First-principles data

Q: What does RPBE on rescaled r²SCAN geometries give for one H atom captured by the Ti monovacancy in AlTi2N in #194 (H next to 1 Al and 2 Ti) (remark: not checked against measurements)?
A: The binding energy of interstitial H to the vacancy (positive if they attract, without zero-point energy) is 0.38 eV and the binding energy of interstitial H to the vacancy (positive if they attract, with zero-point energy from r2SCAN) is 0.36 eV.

Task: estimate the r²SCAN result for one H atom captured by the Ti monovacancy in titanium disilicide (TiSi2) in #70 (H next to 2 Si and 1 Ti) (remark: not checked against measurements).
Answer: binding energy of interstitial H to the vacancy (positive if they attract, without zero-point energy) 0.25 eV and binding energy of interstitial H to the vacancy (positive if they attract, with zero-point energy) 0.29 eV

Q: What does r²SCAN+rVV10 on rescaled r²SCAN geometries give for H trapped at a vacancy of Si in ZrSi2 in Cmcm (the lowest of the inequivalent Si sites, H next to 2 Zr and 2 Si) (remark: not checked against measurements)?
A: The binding energy of interstitial H to the vacancy (positive if they attract, without zero-point energy) is 0.98 eV and the binding energy of interstitial H to the vacancy (positive if they attract, with zero-point energy from r2SCAN) is 1.02 eV.

Q: What does r²SCAN+rVV10 on rescaled r²SCAN geometries give for the H–vacancy complex in molybdenum (Mo) in #229 (H next to 5 Mo)?
A: The binding energy of interstitial H to the vacancy (positive if they attract, without zero-point energy) is 1.07 eV and the binding energy of interstitial H to the vacancy (positive if they attract, with zero-point energy from r2SCAN) is 1.20 eV.

Task: estimate the PBEsol on rescaled r²SCAN geometries result for the H–vacancy complex in wolfram (W) in #229 (H next to 5 W).
Answer: binding energy of interstitial H to the vacancy (positive if they attract, without zero-point energy) 1.25 eV

Task: estimate the PBEsol on rescaled r²SCAN geometries result for H trapped at a vacancy of Sc in Al3Sc in Pm-3m (H next to 4 Al and 1 Sc) (remark: not checked against measurements).
Answer: binding energy of interstitial H to the vacancy (positive if they attract, without zero-point energy) 0.17 eV and binding energy of interstitial H to the vacancy (positive if they attract, with zero-point energy from r2SCAN) 0.22 eV

Task: estimate the PBEsol on rescaled r²SCAN geometries result for H trapped at a vacancy of Ti in RuTi in Pm-3m (H next to 2 Ru and 2 Ti) (remark: not checked against measurements; it has a very soft mode at the vacancy, so its vibrations are rough).
Answer: binding energy of interstitial H to the vacancy (positive if they attract, with zero-point energy from r2SCAN) 1.00 eV

Task: estimate the r²SCAN result for H trapped at a vacancy of Al in TiAlN2 in I41/amd (H next to 1 N, one Ti atom moved from its own site to a site of Al) (remark: not checked against measurements; the lone vacancy reconstructs, with one Ti atom moved from its own site to a site of Al).
Answer: binding energy of interstitial H to the vacancy (positive if they attract, without zero-point energy) 2.15 eV and binding energy of interstitial H to the vacancy (positive if they attract, with zero-point energy) 2.13 eV

Task: estimate the r²SCAN result for one H atom captured by the C monovacancy in tungsten semicarbide (W2C) in #162 (the lowest of the inequivalent C sites, H next to 6 W) (remark: not checked against measurements).
Answer: binding energy of interstitial H to the vacancy (positive if they attract, without zero-point energy) 0.50 eV and binding energy of interstitial H to the vacancy (positive if they attract, with zero-point energy) 0.46 eV

Q: What does PBEsol on rescaled r²SCAN geometries give for the H–vacancy complex in copper (Cu) in #225 (H next to 5 Cu)?
A: The binding energy of interstitial H to the vacancy (positive if they attract, without zero-point energy) is 0.27 eV and the binding energy of interstitial H to the vacancy (positive if they attract, with zero-point energy from r2SCAN) is 0.27 eV.

Task: estimate the r²SCAN+rVV10 on rescaled r²SCAN geometries result for one H atom captured by the Al monovacancy in niobium trialuminide (NbAl3) in #139 (the lowest of the inequivalent Al sites, H next to 2 Nb and 2 Al) (remark: not checked against measurements; it has a very soft mode at the vacancy, so its vibrations are rough).
Answer: binding energy of interstitial H to the vacancy (positive if they attract, with zero-point energy from r2SCAN) 0.92 eV

Task: estimate the r²SCAN+rVV10 on rescaled r²SCAN geometries result for one H atom captured by the Ta monovacancy in AlTa2C in #194 (H next to 1 Al and 2 Ta) (remark: not checked against measurements).
Answer: binding energy of interstitial H to the vacancy (positive if they attract, without zero-point energy) 0.42 eV and binding energy of interstitial H to the vacancy (positive if they attract, with zero-point energy from r2SCAN) 0.35 eV